At the DFT-r2SCAN level, interstitial H in amorphous In-W-Zn-O with an In:W:Zn atomic ratio of 3:1:2 (charge 0, with H bonded to Zn at 1.72 Å, Zn at 1.79 Å, and 2.35 Å from the nearest O) (remark: a learned potential made the glass) shows a net atomic charge of H from Bader analysis of -0.15 e.